Calculated properties

DFT-r2SCAN run on half-Heusler HfNiSn (F-43m), (331) surface, no spin (remark: may be polar) finished: surface energy = 2.17 J/m2
r2SCAN+U run on hollandite-type BaTi6O12(130) (No. 87) finished: surface energy = 0.89 J/m2
DFT-r2SCAN run on Bi8 Ni4 Pb4 Rb1(100) (No. 4), NSP calculation finished: surface energy = 0.08 J/m2
DFT-r2SCAN run on SrAl2O4 (Pnma), (011) surface finished: surface energy = 1.25 J/m2
r2SCAN+rVV10 run on Cl4 Li2 Mg1(121) (No. 74) finished: surface energy = 0.41 J/m2
DFT-r2SCAN run on Al1 B3 Ca1 O7(221) (No. 67) finished: surface energy = 1.14 J/m2
DFT-r2SCAN run on Rh2 Te2 Y7(011) (No. 44) finished: surface energy = 0.73 J/m2
DFT-r2SCAN run on K1 O12 P3 Th2(10-14) (No. 167) (remark: perhaps lowered by a distortion) finished: surface energy = 0.73 J/m2
DFT-r2SCAN run on Cu2 La4 Te3(108) (No. 36) finished: surface energy = 0.78 J/m2
DFT-r2SCAN run on B2 Mn1 Rh1(110) (No. 38) finished: surface energy = 1.85 J/m2
DFT-r2SCAN run on Cu1 Hf4 Li7 O12(120) (No. 3) finished: surface energy = 1.12 J/m2
DFT-r2SCAN run on C7 W8(21-30) (No. 187) finished: surface energy = 3.47 J/m2